Crystal; Symmetry; Case; Method; Remark; Formation energy [eV/atom]
Mg₅SSeTe₃; R3m; -; MACE-MPA-0 (machine-learned potential); -; -1.03
Na₅PO₄Te; P4/nmm; -; r²SCAN; -; -1.99
intermetallic Y₂Hf₃ZrRh₆; I4mm; -; PET-OMat-S (machine-learned potential); -; -0.86
intermetallic MnSn₆; Cmcm; -; r²SCAN; -; 0.22
intermetallic Y₁₂TlSn₃; P4/mmm; -; PBEsol; -; -0.42
D1a WNi₄; -; -; HSE06; doubtful: it includes the strain energy of another functional's geometry; 0.06
MnFe5CoGe; Pm; -; r²SCAN; doubtful; -0.06
potassium silver arsenide K₃Ag₃As₂; R3̄m; -; r²SCAN; -; -0.45
BeSnPBi; Cc; -; r²SCAN; -; -0.03
intermetallic Ag₈Cu; C2/m; -; PET-OMat-S (machine-learned potential); -; 0.03
iridium silicide Ir₂Si₃; P4̄c2; -; MACE-MPA-0 (machine-learned potential); -; -0.45
SiGe₃; R3m; -; PBEsol; -; 0.01
ReWS₃Se; P3m1; -; r2SCAN-L; doubtful: it includes the strain energy of another functional's geometry; -0.55
gittinsite (CaZrSi₂O₇); -; -; MACE-MPA-0 (machine-learned potential); -; -3.23
Ba3Cu; Cmmm; -; HSE06; -; 0.06
Fe2Pt7; P-31m; -; OFR2; doubtful: it includes the strain energy of another functional's geometry; -0.15
intermetallic DyAuPd₄; F4̄3m; -; r²SCAN; -; -0.52
rubidium rhenium hydride Rb₃ReH₆; Fm3̄m; -; r²SCAN; -; -0.11
IrSBr; Pmmn; -; r2SCAN+D3(BJ); -; -0.57
lithium zinc orthosilicate; C2/m; -; r²SCAN; -; -2.34
zirconium niobium silicide Zr₅NbSi₄; P4/m; -; PET-OMAD-S (machine-learned potential); -; -0.94
SnSiO₄; F4̄3m; -; PBEsol; -; -2.01
brownmillerite barium indium oxide; -; -; r²SCAN; -; -2.35
strontium vanadium niobium oxide Sr₂VNbO₆; C2/m; spin-polarized, FM; rev-vdW-DF2; doubtful: it includes the strain energy of another functional's geometry; -3.01